DFT results

## Sr2ZrGeO6 (space group Fm-3m), at 5 GPa
DFT (PBE) results
calculated min. direct gap: 4.429 eV

## B6Gd (space group #221)
DFT (PBEsol) results
remark: doubtful
density of states within about 0.2 eV of the Fermi energy: 0.260 states/eV per atom
spin polarisation near the Fermi level: -65.89 %

## CrSb2 (space group Fdd2)
DFT (PBE) results
unit-cell edge length a: 12.04 Å
b: 13.83 Å
lattice parameter c: 6.647 Å
D_calc: 7.093 g/cm³
average nearest-neighbor distance: 2.699 Å
shortest Sb nearest-neighbour distance: 2.699 Å
lab value: CrSb2 (loellingite, Pnnm): density = 7.24 g/cm³

## Th2P2SeS (space group P21/m), at 4 GPa
DFT (r2SCAN) results
cell volume per atom: 21.8 Å3/atom